CoCl2(10-14) with one added CoCl2 unit, ligand transfer Cl* + Hacac → acac* + HCl, which hands acac to the added Co atom (originally bonded to 4 Cl), 1.49 nm² cell by r2SCAN+rVV10 (remark: this method missed its lab check on barriers; a higher saddle may lie on the way) => activation energy E_a, referenced to the adsorbed state 0.72 eV, E_TS − E_separated reactants -0.83 eV, reverse activation barrier relative to the adsorbed products 0.26 eV, overall activation energy with desorption included, taken as the largest climb from any state to a later one 0.77 eV
clean AlN(000-1)-(2×2) with Al adatoms, reaction Zn(C2H5)2(g) → ZnC2H5* + C2H5* (dissociative adsorption; ZnC2H5 goes to the N rest atom and C2H5 to the Al adatom) at an adatom and the nearest rest atom (bare Al and bare N), 1.00 nm² cell by r2SCAN+rVV10 (remark: this method missed its lab check on barriers; no saddle was found; the barrier from the intact adsorbed state is unknown) => energy barrier measured from the start of the path 0.00 eV
H-Si(110) surface with each top Si atom singly terminated, etch step (*Si)(*SiH)2SiH + I(g) → (*Si)(*SiH)2Si• + HI(g) (I• taking H), 1.25 nm² cell by RPBE//r2SCAN+rVV10 (remark: r2SCAN+rVV10 missed its lab check on barriers; a barrierless path may exist; no saddle was found; semilocal DFT tends to lower or remove radicals' barriers) => forward barrier from the adsorbed state 0.23 eV
LiF(100) surface, ligand transfer F* + In(CH3)3 → CH3* + InF(CH3)2, which hands CH3 to a top Li atom (originally bonded to 5 F), 1.18 nm² cell by ωB97M-V//r2SCAN+rVV10 (remark: r2SCAN+rVV10 missed its lab check on barriers; no saddle was found; the ligand ends on another atom) => activation energy E_a, referenced to the adsorbed state 3.05 eV
α-cristobalite SiO2(101) surface with a single-silanol density of 4.9 nm⁻², reaction O-Cu(acac)* + HCOOH → O-Cu(O2CH)* + Hacac (co-reactant's ligand exchange; following O-H* + Cu(acac)2 → O-Cu(acac)* + Hacac; the grafted Cu is bonded to one O of the surface), 1.63 nm² cell by HSE06-D3(BJ)//r2SCAN+rVV10 (remark: r2SCAN+rVV10 missed its lab check on barriers; a higher saddle may lie on the way) => E_a (relative to the adsorbed state) 1.08 eV, E_TS − E(separated reactants) 0.10 eV, E_a,rev (from adsorbed products) 0.17 eV, overall reaction barrier, maximum energy rise from any state to a subsequent state, including product desorption 1.99 eV
H-Ge(110) surface with each top Ge atom singly terminated, etch step (*Ge)(*GeH)2Ge(NH2) + H2O(g) → (*Ge)(*GeH)Ge(NH2)(OH) + *GeH2 (H2O breaking the Ge-Ge chain bond), 1.36 nm² cell by HSE06-D3(BJ)//r2SCAN+rVV10 (remark: r2SCAN+rVV10 missed its lab check on barriers) => forward barrier from the adsorbed state 2.37 eV, energy of the transition state with respect to the infinitely separated reactants 2.02 eV, reverse barrier 0.92 eV
Si0.5Ge0.5(100)(2×1) with two H per dimer (one on each atom), etch step Cl2(g) → Cl (on the site's neighbour Ge) + Cl (on the site's own Si), with the surface's Si-Ge parted (the first reaction of Cl2 near the Si-Si back bond of (*Ge)(*GeH)(*Si)SiH), at a site with one Si that starts bonded to H at 1.49, Si at 2.36, Ge at 2.40 and Ge at 2.45 Å, 1.22 nm² cell by RPBE//r2SCAN+rVV10 (remark: r2SCAN+rVV10 missed its lab check on barriers; another bond may react more easily; one random arrangement of the alloy) => forward barrier from the adsorbed state 0.36 eV, energy of the transition state with respect to the infinitely separated reactants 0.44 eV, reverse barrier 2.84 eV, overall activation barrier ΔE‡ (largest uphill difference between any state and a subsequent one) 0.44 eV
uncovered TiN(100) surface, reaction SiH2(NHtBu)2 → SiH2(NHtBu)* + NHtBu* (dissociative adsorption), 1.16 nm² cell by RPBE//r2SCAN+rVV10 (remark: r2SCAN+rVV10 missed its lab check on barriers; a higher saddle may lie on the way; its electronic state is in doubt; the saddle may be that of another motion) => E_a (relative to the adsorbed state) 1.16 eV, E_TS − E(separated reactants) 1.28 eV, reverse barrier 0.13 eV, E_a,overall (largest energy increase from any state to a later one) 1.28 eV